First-principles data

DFT-r2SCAN run on L12 PtAu3 finished: lattice parameter along the a axis = 4.077 Å
DFT-PBEsol run on Ni2Pt4Si3 [Amm2] finished: D_calc = 13.42 g/cm3, mean NN distance = 2.375 Å, lattice parameter along the a axis = 3.425 Å, lattice parameter b = 10.92 Å, cell length c = 6.498 Å, average distance from Pt to its 4 nearest neighbors = 2.441 Å
PET-OMat-S (machine-learned potential) run on trigonal CdSnPbCl6 (cadmium tin lead chloride) [P312, No. 149] finished: ΔE_f = -1.23 eV per atom
DFT-PBE run on Pb4S3Te [C2/m], (100) surface, 7.1 Å film finished: mean NN distance = 2.775 Å, extent of the slab's atomic coordinates along the surface normal = 6.436 Å, shortest interatomic distance = 2.550 Å